DFT results

Within r2SCAN+rVV10, the reaction S-S + H2O → S-OH + H-S of one molecule with one S-S bond in a-GeS2 (at one 2.06 Å bond picked for a low transition state, with the attacked S bonded to 1 S and 1 Ge, and the leaving S to 1 S and 1 Ge at an angle of 106° to the bond, with the molecule beside it, before it reacts) (remark: a learned potential made the glass) is found to have a S(attacked)–S(leaving) distance of 2.06 angstrom, a distance of the molecule's oxygen atom from the attacked sulfur atom of 3.17 angstrom, a separation between the incoming molecule's O and the transferred H of 0.97 angstrom and a distance between the leaving-group sulfur and the transferring hydrogen of 4.62 angstrom.